According to RPBE, the Cu-Cu contact between fcc (111) faces with interfacial O at 15.1 at/nm² (listed from the bottom up, close-packed rows parallel, the two leads aligned) (remark: the same calculation in r2SCAN missed its lab check; an idealized interface; the parted faces rebuild; a small or negative work is unsure) has a work of separation along the weakest cleavage plane of -0.14 J/m².

According to RPBE, a (44$\bar{8}$1) twin boundary in TaN with the WC structure (remark: not checked against measurements; a lower structure may exist) has a W$_{sep}$ (work of separation) of 3.28 J/m².

At the RPBE level, the metal-to-metal interface of bcc Mo(001) with an interfacial F dose of 6.7 × 10¹⁴ at/cm² (listed from the bottom up, close-packed rows parallel) (remark: the same calculation in r2SCAN missed its lab check; an idealized interface) shows a work of separation along the weakest cleavage plane of 2.23 J/m².